Q: What does DFT-LDA give for wurtzite ZnO alloyed with Ca at 25% of the cation sites (relaxed lattice parameters and positions (zero stress), one Zn$_{36}$Ca$_{12}$O$_{48}$ SQS, no configurational averaging) (remark: the same calculation in r2SCAN+rVV10 missed its lab check)?
A: The ion-clamped dielectric constant perpendicular to c is 4.32 and the high-frequency dielectric constant parallel to the c axis is 4.36.

Task: estimate the rev-vdW-DF2 result for the surface reaction Al(CH3)2Cl(ads) + RhCl(PF3)2(ads) → Al(CH3)2Cl2(ads) + Rh(PF3)2(ads) on Al/Rh-terminated RhAl(110) (remark: this method missed its lab check; only an estimate, as no saddle converged; further bonds break past the saddle).
Answer: E$_{act}$ vs. separately adsorbed reactants 1.38 eV

Q: What does r2SCAN with HSE06 band edges give for the point defect As$_{\mathrm{N}}$ in β-silicon nitride (6h Wyckoff site, 3 Si neighbours, mean distance 1.74 Å) (remark: a further charge may be stable)?
A: The maximum stable charge state is 2 e and the minimum stable charge state is -2 e.

Task: estimate the r2SCAN meta-GGA result for a Ga atom (bonded to 5 O; 3.40 Å from the defect) at an O vacancy holding one H (charge +1; as H on metal; the missing O was bonded to 2 Ga and 1 Zn; nearest metals Ga at 1.9 Å, Ga at 2.0 Å, Ga at 3.2 Å, Ga at 3.3 Å and Zn at 3.5 Å) in a-Ga-Zn-O (cation ratio Ga:Zn = 5:1) (remark: not checked against measurements; a learned potential made the glass; without the cell's charged background, about 0.2 eV higher per unit of positive charge; with the core hole its sign may differ).
Answer: Ga 1s XPS binding energy shift (initial-state approximation) referenced to the mean of all Ga sites in the defect-free film 0.04 eV and initial-state Ga 1s core-level binding energy shift relative to the same atom in the defect-free structure 0.04 eV

Q: What does LAK on r2SCAN geometries give for a Ga atom (with a share of the trapped electrons; neighbours O at 1.89, 1.90 and 1.91 Å; nearest metal Zn at 2.49 Å; 3.44 Å from the defect) at interstitial H (charge -1; as a hydroxyl; nearest metals In at 2.5 Å, Zn at 2.6 Å, In at 2.8 Å, Zn at 2.8 Å and Zn at 2.8 Å) in reduced-density amorphous InGaZnO$_{4}$ (ρ = 4.75 g cm⁻³) (remark: such values missed their lab check; a learned potential made the glass; metals trap two of the electrons, and in HSE06 such forms are almost never as stable as charge +1; includes a lasting rearrangement of the glass)?
A: The ⁷¹Ga quadrupole coupling C_Q (eQV_zz/h) is 25.0 MHz and the EFG asymmetry parameter η is 0.44.

Q: What does scalar-relativistic r2SCAN give for the I–Hf pair (neutral atoms, isolated) (lowest-energy electronic solution found, interaction potential in units of the bare nucleus–nucleus Coulomb energy) (remark: not checked against measurements)?
A: The screening function of the repulsive pair potential at 0.4 Å is 0.0604, the screening function of the repulsive pair potential at 0.45 Å is 0.0468, the screening function of the repulsive pair potential at 0.5 Å is 0.0370, the screening function of the repulsive pair potential at 0.6 Å is 0.0241, the screening function of the repulsive pair potential at 0.7 Å is 0.0161 and the screening function of the repulsive pair potential at 0.8 Å is 0.0108.

Q: What does ωB97X-D3(BJ) give for the transition state of the gas-phase silylation Ni(CH2CHCH2)Cp + Si2H6 → Ni(SiH3)Cp + SiH3CH2CHCH2 (along the triplet reaction path)?
A: The modulus of the imaginary frequency ω‡ is 116 cm^-1, the additional inter-reactant Ni–Si bond distance is 2.38 Å, the Mayer bond order (MBO) of the additional Ni–Si bond linking the reactants is 0.46, the Σq_Hirshfeld (atoms of reactant 1) is 0.20 e and the summed atomic spin populations Σρ_spin of the reactant 1 fragment is 1.86.

Task: estimate the HSE06 on r2SCAN geometries result for an In atom (bonded to 5 O; 3.83 Å from the defect) at interstitial H (charge -1; as H on metal; nearest metals Zn at 1.6 Å, In at 1.9 Å, In at 2.4 Å, In at 3.1 Å and In at 3.2 Å) in amorphous In-Ga-Zn oxide (In:Ga:Zn = 4:2:3) (remark: such values missed their lab check, which had only other elements; a learned potential made the glass; usually not the lowest form at this charge; includes a lasting rearrangement of the glass).
Answer: C_Q (e²qQ/h) of ¹¹⁵In 130 MHz

Task: estimate the r2SCAN meta-GGA result for the point defect F$_{\mathrm{O}}$ in α-quartz silicon dioxide (charge -1, atom: O with 2 Si at 1.59 to 1.74 Å, 2.4 Å from the defect).
Answer: ground-state partial charge on oxygen from Bader analysis -1.61 e and shift in the QTAIM atomic charge of O from its value in the defect-free crystal 0.01 e

Q: What does r2SCAN+rVV10 give for (ethylcyclopentadienyl)(pyrrolyl)ruthenium adsorbed on O-covered TiN(111) (1 ML O in the sites the next N layer would occupy), 1/3 of the O carrying H (0.93 nm² periodic slab model) (remark: not checked against measurements)?
A: The energy change on adsorption of the intact molecule (negative if bound) is -1.35 eV.

Q: What does rev-vdW-DF2//r2SCAN+rVV10 give for the reaction O-H* + HfCl4 → O-HfCl3* + HCl (first ligand exchange) on GaN(0001), with OH on three in four of the top Ga atoms and H2O on the rest (1.05 nm² simulation cell) (remark: not checked against measurements; other bonds change too; the polar slab has an unscreened field)?
A: The energy of adsorption before reaction, with negative values for bound states is -1.80 eV, the ΔE$_{rxn}$ from the separated reactants to the separated products is -1.15 eV, the reaction energy from separated reactants to adsorbed products, before desorption is -1.42 eV and the E$_{des}$ of the gaseous product is 0.27 eV.

Task: estimate the r2SCAN+rVV10 result for the reaction O-H* + AlMe2(OiPr) → O-AlMe2* + iPrOH (AlMe2(OiPr) = isopropoxodimethylaluminium) on amorphous HfO$_{2}$ surface with an OH density of 6.7 nm⁻² (1.19 nm² periodic slab model) (remark: one patch of a glass that a learned potential made).
Answer: q$_{B}$(reacting H, TS) from Bader charge analysis 0.64 e and q$_{B}$(reacting Al, TS) from Bader charge analysis 2.47 e

Task: estimate the r2SCAN-D4//ωB97X-D3(BJ) result for the gas-phase dissociation GaMe(OH)2 → Ga(OH)2 + CH3 (remark: not checked against measurements).
Answer: bond dissociation energy (BDE) at 0 K 2.96 eV

Task: estimate the HSE06 on r2SCAN geometries result for a Ga atom (bonded to 5 O; 2.59 Å from the defect) at interstitial H (charge +1; as a hydroxyl; nearest metals Ga at 2.6 Å, Zn at 2.6 Å, Ga at 2.6 Å, Ga at 2.9 Å and Ga at 3.3 Å) in amorphous phase of In-Ga-Zn-O with 2:3:1 cation stoichiometry (remark: such values missed their lab check; a learned potential made the glass).
Answer: ⁷¹Ga quadrupole coupling C_Q (eQV_zz/h) -14.5 MHz

Q: What does HSE06 hybrid DFT give for the point defect Ir$_{\mathrm{i}}$ in 4H-silicon carbide (total magnetic moment 0 μB for q = +3 and 1 μB for q = +2) (remark: one charge is never the lowest (negative U); the carrier changes its orbital on the way; such barriers missed their lab check, and real ones can be far lower)?
A: The Marcus barrier for electron capture in charge state +3 is 1.15 eV, the classical barrier for hole capture at charge state +2 (configuration-coordinate diagram) is 0.23 eV and the Marcus barrier for hole capture in charge state +2 is 0.43 eV.

Task: estimate the transition-state theory on rev-vdW-DF2//r2SCAN+rVV10 result for the reaction [C6H17NSi2]H* + Hf(NMe2)4 → [C6H17NSi2]Hf(NMe2)3* + HNMe2 (Hf(NMe2)4 = tetrakis(dimethylamido)hafnium) at a full inhibitor layer of hexamethyldisilazane (bound by SiMe3(NHSiMe3) → Si2C6H18N* + ½ H2; 1.9 per nm²) on clean ruthenium (0001) surface (1.57 nm² supercell, gas pressure 10 Pa) (remark: not checked against measurements; other bonds change too; with estimated vibrations).
Answer: Arrhenius parameter E$_{a}$ for the rate constant from the adsorbed state at 250 °C 0.32 eV, log10(k/s⁻¹) from the adsorbed state at 250 °C 5.5, log10(k_−1/s⁻¹) for the reverse step at 250 °C 4.9, Arrhenius desorption energy E$_{des}$ of the gaseous product, T = 250 °C 0.74 eV, log10 of the first-order rate constant for desorption of the gaseous product in s⁻¹ at 250 °C 11.0 and log10 of the probability of reaction per gas-surface collision at 250 °C -9.6

Task: estimate the r2SCAN on HSE06 geometries result for the point defect Ni$_{\mathrm{Ga}}$ in beta-gallia (charge 0, spin 1/2, on the Ga site with 6 O at a mean 2.00 Å, about C1 symmetry, nucleus: Ni with 6 O at 1.89 to 2.12 Å, part of the defect and with the most spin) (remark: transition-metal guests' couplings missed their lab check; much of the isotropic part may be the PAW potential's error; the orbital term is left out, and may be large).
Answer: ⁶¹Ni isotropic hyperfine coupling constant a$_{iso}$ 50.8 MHz

Task: estimate the B2GP-PLYP-D3(BJ)//ωB97X-D3(BJ) result for the gas-phase dissociative electron attachment e⁻ + ReO2(OMe) → ReO2 + OCH3⁻ (remark: not checked against measurements).
Answer: 0 K thermochemical threshold energy 3.55 eV

Task: estimate the binary-encounter-Bethe (BEB) theory on Hartree-Fock orbitals with an ωB97M-V threshold result for gaseous Ni(CO)2(NCMe) (name: (acetonitrile)dicarbonylnickel) (remark: not checked against measurements; its ionization threshold is unsure; Hartree-Fock's electronic state may differ from DFT's).
Answer: maximum total electron-impact ionization cross section 14.4 Å² and electron energy E$_{max}$ at peak ionization cross section 100 eV

Q: What does DFT-LDA give for B-doped m-HfO$_{2}$ (P21/c), 12.5 cat% B, with 3.12% compensating O vacancies (relaxed lattice parameters and positions (zero stress), one Hf$_{28}$B$_{4}$O$_{62}$ SQS, no configurational averaging) (remark: not checked against measurements)?
A: The one third of the trace of the optical dielectric tensor is 4.65.

Task: estimate the r2SCAN+rVV10 result for Cu_5 adsorbed on the (2×1) O/Mo(110) surface with 0.50 ML O in triply coordinated sites (non-reacted adsorption configuration) (remark: this method missed its lab check; a larger cell may hold a lower, longer shape).
Answer: energy of the heaped or upright form less the flat-lying form 0.41 eV

Task: estimate the r2SCAN+rVV10 result for the antipolar Pbca phase of ZrO$_{2}$ with Sc substituted on 6.25% of the cation sites and 1.56% of the O sites vacant for charge compensation (epitaxial constraint: polar phase (001), biaxial strain +2%, orientation of lowest energy for this phase, 1 SQS, Zr$_{30}$Sc$_{2}$O$_{63}$) (remark: not checked against measurements).
Answer: shortest axis of the pseudocubic unit cell 4.956 Å, intermediate-length cell edge in the pseudocubic setting 5.161 Å and length of the longest pseudocubic cell edge 5.365 Å

Task: estimate the HSE06 hybrid DFT result for the C$_{\mathrm{Si}}$–V$_{\mathrm{Si}}$ pair in diamond cubic silicon (Fd$\bar{3}$m, no. 227) (charge -1, spin 1/2, about Cs symmetry, nucleus: Si with 4 Si at 2.36 Å, 5.91 Å from the atom with the most spin, mean of 2 alike) (remark: the isotropic part lacks core polarization).
Answer: smallest-magnitude principal value of the ²⁹Si hyperfine tensor -9.47 MHz, intermediate-magnitude principal value of the ²⁹Si hyperfine tensor -9.90 MHz and ²⁹Si A-tensor eigenvalue of greatest magnitude -15.5 MHz

Task: estimate the PBE0-D3(BJ)//ωB97X-D3(BJ) result for the dissociation of an isolated Ti(SiCl$_{3}$)Cl$_{3}$ molecule into Ti(SiCl$_{3}$)Cl$_{2}$ and Cl⁻ upon capture of a free electron (remark: not checked against measurements).
Answer: 0 K thermochemical threshold energy 0.17 eV

Task: estimate the RPBE//r2SCAN+rVV10 result for the reaction SiH4(g) + H* → SiH3* + H2(g) (exchange with a surface group; the two bonds swap partners) at a surface Ge atom next to Si on H-passivated Si(001)-(2×1) (2.36 nm² simulation cell) (remark: not checked against measurements).
Answer: energy of adsorption before reaction, with negative values for bound states 0.18 eV, ΔE$_{rxn}$ from the separated reactants to the separated products -0.10 eV, reaction energy from separated reactants to adsorbed products, before desorption -0.06 eV and E$_{des}$ of the gaseous product -0.04 eV

Q: What does transition-state theory with Eckart tunneling on PBE0-D3(BJ)//ωB97X-D3(BJ) give for the gas-phase abstraction Ru(cymene)(chd) + OH → Ru(cyclo[C(C(CH3)2)CHCHC(CH3)CHCH])(chd) + H2O (chd: 1,3-cyclohexadiene, cymene: p-cymene) (remark: not checked against measurements; overstated, as the saddle lies below the reactants)?
A: The log10 k$_{HPL}$ at 100 °C (k in cm³/molecule/s) is -9.3, the log10 k$_{HPL}$ at 200 °C (k in cm³/molecule/s) is -9.2, the log10 k$_{HPL}$ at 300 °C (k in cm³/molecule/s) is -9.2 and the log10 k$_{HPL}$ at 400 °C (k in cm³/molecule/s) is -9.4.

Q: What does scalar-relativistic r2SCAN give for an isolated pair of neutral Cu and Tc atoms (lowest electronic state found, positive if the Tc end is positive)?
A: The net electric dipole at a pair distance of 2.2 Å is 1.21 D.

Task: estimate the r2SCAN meta-GGA result for N bound to the Ir vacancy in IrAl intermetallic (Pm$\bar{3}$m, no. 221) (N coordinated by 4 Al and 1 Ir) (remark: not checked against measurements; the real crystal is probably full of vacancies, unlike this ideal one).
Answer: vacancy trapping energy of interstitial nitrogen neglecting zero-point energy (positive when trapping is favorable) 2.50 eV and E$_{b}$ of interstitial N to the vacancy (with ZPE, E$_{b}$ > 0 for attraction) 2.50 eV

Task: estimate the harmonic transition-state theory on rev-vdW-DF2 result for the reaction CHNH2* → NH2* + CH* on Si/Ti-terminated C54-TiSi2(131) (axes a < b < c) (remark: this method missed its lab check on barriers).
Answer: log10 of the rate constant of the forward reaction in s⁻¹ at 200 °C 5.8, log10 of the rate constant of the forward reaction in s⁻¹ at 300 °C 7.2, log10 of the rate constant of the forward reaction in s⁻¹ at 400 °C 8.2 and base-10 logarithm of the per-site reverse rate constant in s⁻¹ at 300 °C and unit coverages 0.7

Task: estimate the RPBE ΔSCF on r2SCAN+rVV10 geometries result for a C atom (bonded to H, N and C, and to 2 W of the surface) of intact adsorbed pyridine on adsorbate-free W(110) (adsorption density 0.88 nm⁻²) (remark: not checked against measurements).
Answer: core-level C 1s binding-energy shift (relative to C bonded to H, N and C in gaseous pyridine, after adding the adsorbate-free surface's work function) -1.29 eV

Q: What does a collision-limit estimate on ωB97M-V//PBE0-D3(BJ) give for the gas-phase reaction WF3(OH)3 → WF3(OH)2 + OH (remark: not checked against measurements)?
A: The log10(k∞,max/s⁻¹) at 200 °C is -19.7, the log10(k∞,max/s⁻¹) at 300 °C is -13.1 and the log10(k∞,max/s⁻¹) at 400 °C is -8.4.

Q: What does ωB97M-V/SMD//B3LYP-D4 give for the first transition state in the aqueous cleavage of the Al-O bond of Al(OH)2(H2O)-OSi(OH)3 (a cluster model of a silicate of Al) by oxalic acid (3 further explicit waters, etchant at 1 mol/L, a path on which the metal first binds the new group; at this point: Al-O forms)?
A: The Al(central)–O(leaving) Wiberg index is 0.61, the partial charge on the central Al from IAO population analysis is 1.56 e, the q$_{IAO}$(leaving O) is -1.06 e and the Al-O WBO (bond being formed) is 0.14.